AM05 run on Ge3Si13 (No. 8), uniaxial [100] strain of +2% finished: hole mass (harmonic mean over directions) = 0.173 m_e
PBE run on SbTaO4 (Cmmm) (remark: doubtful) finished: hole mass (harmonic mean over directions) = 1.384 m_e